DFT results

* VSi₄C₄Sn (Cm, monoclinic), keeping the PbSi₄C₄Sn lattice: DFT-PBEsol mean distance to the nearest neighbour 1.969 Å, mean distance from the V site to its 4 nearest neighbours 2.353 Å
* GeIBr2 (C2/m), at 1 GPa: MGGAC mean electron mass 1.09 electron masses
* CaMg6La (P-6m2): DFT-HSE06 (remark: doubtful: it includes the strain energy of another functional's geometry) energy of formation -0.07 eV per atom
* ZnGeSe₃ (R3̄, rhombohedral): DFT-HSE06 volume 24.4 Å³ per atom
* Cd₅OTe₄ (I4̄m2, tetragonal), uniaxial strain ∥ [001]: -3.6%: DFT-PBEsol volume 29.0 Å³ per atom
* AlTa₂Hf₃C₂ (P3m1, trigonal): TASK density of states within about 0.2 eV of the Fermi level 0.523 states/eV per atom
* C6H22Br4N2Sn (P-1), at 4 GPa: vdW-DF-cx calculated band gap 4.16 eV
* ZnSiPAs (Cc, monoclinic): MACE-MPA-0 (machine-learned potential) (remark: without LO-TO splitting) top optical phonon 438 cm⁻¹
* Ni₄Pd₅ (Immm, orthorhombic), uniaxial strain ∥ [100]: +2%: SevenNet-0 (machine-learned potential) volume 13.5 Å³ per atom
* Nb₂BiKO₆ (I4̄2m, tetragonal): DFT-PBEsol energy of formation -2.21 eV per atom
* SnCo₅As₂ (Immm, orthorhombic): r2SCAN+rVV10 volume 13.2 Å³ per atom
* SnTiLi₈O₈ (Amm2, orthorhombic): DFT-HSE06 (remark: doubtful) hole mass (harmonic mean over directions) 1.888 m_e